Computed values

1. TiMoGe2 (P-6m2), (010) surface, 7.6 Å film: r2SCAN work function Φ 4.06 eV
2. FeSi-type OsSi, (001) facet, 4.8-Å-thick slab: PW91 work function Φ 5.00 eV
3. HfTiSi2 (Pmc21), (010) surface, 5.1 Å film: PBEsol work function Φ 4.18 eV
4. B33 ZrNi, (110) facet, 9.3-Å-thick slab: r2SCAN work function Φ 2.87 eV
5. Ga (Cmce), (010) surface, 15.3 Å film: PBEsol work function Φ 4.60 eV; vs observed: Ga (Cmce): work function = 4.2 eV (metallic)
6. Pt3Au2Cu (C2/m), (100) facet, 12.9-Å-thick slab: PBE work function Φ 5.26 eV
7. hcp Ag (P63/mmc), (11-20) surface, 8.6 Å film: PBEsol work function Φ 4.30 eV; vs observed: Ag (phase not stated): work function = 4.26 eV (relatively uncertain value, photoemission)
8. LuBi, (001)-oriented film, slab thickness of about 12 Å: PBE work function Φ 4.05 eV
9. PtCu2 (P-3m1), (11-20) facet, 5.4-Å-thick slab: PBE work function Φ 4.70 eV
10. TiTaGe2Si2 (F222), (110) facet, 6.3-Å-thick slab: vdW-DF work function Φ 4.58 eV
11. TiSSe, neutral Se antisite on the S site in a sheet, periodic cell with 36 atoms: LDA work function Φ 5.67 eV
12. NiIn2 (I4/mcm), (101) facet, 8.4-Å-thick slab: r2SCAN work function Φ 4.33 eV
13. BaNiS2 (P4/nmm), (100) facet, 8.7-Å-thick slab: r2SCAN work function Φ 3.98 eV
14. RuIr (P4/mmm), (110) facet, 9.5-Å-thick slab: PBEsol work function Φ 5.33 eV
15. Ca2Au2Pb (P4/mbm), (100) facet, 7.9-Å-thick slab: r2SCAN work function Φ 3.19 eV
16. WC-type MoN (P-6m2), (11-20) surface, 7.2 Å film: PBE work function Φ 4.32 eV; vs observed: MoN (phase not stated): work function = 5.33 eV (capacitor top electrode material)
17. W (Im-3m), (110) facet, 13.4-Å-thick slab: PBEsol work function Φ 4.92 eV; vs observed: work function = 5.25 eV (bcc, single crystal, (110) face, field emission retarding potential)
18. RhPd2 (P-3m1), (0001) facet, 13.5-Å-thick slab: PBEsol work function Φ 5.23 eV
19. K2Au3 (Immm), (100) surface, 4.8 Å film: PBEsol work function Φ 3.51 eV
20. MoReS2Se2 (Cm), two-dimensional crystal, 2L: rev-vdW-DF2 (remark: doubtful) work function Φ 4.68 eV
21. HfZrN2 (P-6m2), (11-20) facet, 9.5-Å-thick slab: PBE work function Φ 3.83 eV
22. LiNiO2 (I4_1/amd), (001) facet, 4.2-Å-thick slab: PBEsol work function Φ 5.49 eV
23. TiTaC (Imma), (110) facet, 8.7-Å-thick slab: PBE work function Φ 4.02 eV
24. Ti2HfCN2 (I4/mmm), (110) facet, 8.8-Å-thick slab: r2SCAN work function Φ 2.90 eV